At the HSE06 on r²SCAN geometries level, Ru_i migration in TaB2 (P6/mmm, No. 191) (remark: not checked against measurements; a hybrid on so coarse a k-mesh is unreliable in a metal) shows a migration barrier (within the (001) plane) of 4.23 eV.

At the RPBE on r²SCAN geometries level, vacancy-mediated Mg diffusion in TaN (P-62m, No. 189) (on Ta's site, paired with a vacancy of Ta) (remark: not checked against measurements; activation energies built on it missed their lab check) shows a migration barrier (within the (001) plane) of 3.74 eV, a upper bound on the migration barrier (in all three dimensions) of 3.93 eV and a top of the highest hop in which the guest moves (above the lowest guest-vacancy pair) of 1.42 eV.

According to optB86b-vdW on r²SCAN geometries, Ge_i migration in Ti2CN (I41/amd, No. 141) (an ordered alloy) (remark: not checked against measurements) has a migration barrier (along [100]) of 2.12 eV, a migration barrier (within the (001) plane) of 3.00 eV, a migration barrier (in all three dimensions) of 3.14 eV, a solution energy at the highest saddle (against bulk Ge) of 10.70 eV, an energy of the true interstitial above the lowest form, where it takes a host atom's site of 1.40 eV and a migration barrier as a true interstitial, never resting on a host atom's site of 0.72 eV.

According to PBEsol on r²SCAN geometries, In migration by the interstitial mechanism in W2C (P-31m) (remark: not checked against measurements) has a migration barrier (within the (001) plane) of 1.08 eV, a migration barrier (in all three dimensions) of 2.69 eV and a solution energy at the highest saddle (against bulk In) of 8.79 eV.

According to r2SCAN, diffusion of the Ru self-interstitial along the coincidence interface of RuAl(110) with Ti-terminated TiN(111) (matched at 13:21 surface cells, rotated by 11.3°, TiN strained by 1.7% and -1.2%) (remark: this method missed its lab check; an idealized interface) has a migration barrier (along [001]) of 1.10 eV, a migration barrier (along [1-10]) of 1.10 eV, a migration barrier in the easiest direction minus the bulk's of 1.02 eV and a migration barrier in the easiest direction minus the bulk's, plus the segregation energy of -0.53 eV.

At the PBEsol on r²SCAN geometries level, vacancy-mediated Be diffusion in NbN (P-6m2, No. 187) (on Nb's site, paired with a vacancy of Nb) (remark: not checked against measurements; activation energies built on it missed their lab check) shows a migration barrier (within the (001) plane) of 2.77 eV, a upper bound on the migration barrier (in all three dimensions) of 2.95 eV and a top of the highest hop in which the guest moves (above the lowest guest-vacancy pair) of 0.74 eV.

At the RPBE level, Vac_Ag-mediated In_Ag diffusion in fcc Ag (path: the lowest for long-range travel) shows a migration barrier of 0.55 eV.

According to RPBE, diffusion of the pair of substitutional Mg and a vacancy on Ru sites along the Σ3 (111)[1-10] symmetric tilt grain boundary in CsCl-type RuAl (remark: not checked against measurements) has a migration barrier (along [1-10]) of 2.77 eV, a migration barrier (along [11-2]) of 2.77 eV, a migration barrier in the easiest direction minus the bulk's of 0.58 eV and a migration barrier in the easiest direction minus the bulk's, plus the segregation energy of -0.58 eV.

According to RPBE on r²SCAN geometries, vacancy-mediated vanadium diffusion in Mo2C (Pbcn, No. 60) (on Mo's site, paired with a vacancy of Mo, axes a < c < b) (remark: not checked against measurements; a structure wasn't relaxed in its final electronic state; activation energies built on it missed their lab check) has a migration barrier (along [001]) of 2.52 eV, a upper bound on the migration barrier (within the (010) plane) of 2.55 eV, a upper bound on the migration barrier (in all three dimensions) of 2.61 eV and a top of the highest hop in which the guest moves (above the lowest guest-vacancy pair) of 2.36 eV.

At the optB86b-vdW on r²SCAN geometries level, vacancy-mediated K diffusion in OsAl (Pm-3m, No. 221) (on Os's site, paired with a vacancy of Os) (remark: not checked against measurements; an upper bound; activation energies built on it missed their lab check) shows a migration barrier (in all three dimensions) of 3.02 eV and a top of the highest hop in which the guest moves (above the lowest guest-vacancy pair) of 0.33 eV.

At the HSE06 on r²SCAN geometries level, Si_i migration in MoC (P-6m2, No. 187) (remark: not checked against measurements; a hybrid on so coarse a k-mesh is unreliable in a metal) shows a migration barrier (within the (001) plane) of 2.03 eV.

At the r2SCAN level, Ag migration by the interstitial mechanism in Si2N2O (Cmc21) (path: the lowest for long-range travel along one line, charge 0) (remark: not checked against measurements) shows a migration barrier of 0.47 eV and a migration volume (positive if pressure raises the barrier) of 1.1 Å³.